First-principles data

Calculations on cubic Ba2AuBi [Fm-3m, No. 225] (carriers: electrons) with full matrix elements in PBEsol, on HSE06's bands yield an electron mobility from full matrix elements of 580 cm²/(V s).
With full matrix elements in PBEsol, on HSE06's bands, we obtain for rhombohedral NaHoTe2 [R-3m, No. 166] (carriers: electrons) an electron mobility from full matrix elements of 66 cm²/(V s).
With full matrix elements in PBEsol, on HSE06's bands, we obtain for tetragonal ZnBeS2 [I-42d, No. 122] (carriers: both) an electron mobility from full matrix elements of 210 cm²/(V s) and a hole mobility from full matrix elements of 57 cm²/(V s).
With full matrix elements in PBEsol, on HSE06's bands, we obtain for rhombohedral TmBiO3 [R-3, No. 148] (carriers: electrons) an electron mobility from full matrix elements of 38 cm²/(V s).
With full matrix elements in PBEsol, on HSE06's bands, we obtain for monoclinic GeBr4 [P2_1/c, No. 14] (remark: not converged) an electron mobility from full matrix elements of 12 cm²/(V s).
Calculations on tetragonal AgBS2 [I-42d, No. 122] (carriers: both) with full matrix elements in PBEsol, on HSE06's bands yield an electron mobility from full matrix elements of 280 cm²/(V s) and a hole mobility from full matrix elements of 36 cm²/(V s).
Calculations on cubic BSb [F-43m, No. 216] (carriers: both) with full matrix elements in PBEsol, on HSE06's bands yield an electron mobility from full matrix elements of 450 cm²/(V s) and a hole mobility from full matrix elements of 2400 cm²/(V s).
With full matrix elements in PBEsol, on HSE06's bands, we obtain for cubic SnGeBr8 [F-43m, No. 216] (carriers: electrons) an electron mobility from full matrix elements of 77 cm²/(V s).
Calculations on rhombohedral InAlO3 [R3c, No. 161] (carriers: electrons) with full matrix elements in PBEsol, on HSE06's bands yield an electron mobility from full matrix elements of 220 cm²/(V s).
With full matrix elements in PBEsol, on HSE06's bands, we obtain for WSe2 [P-6m2] (carriers: electrons) an electron mobility from full matrix elements of 1400 cm²/(V s).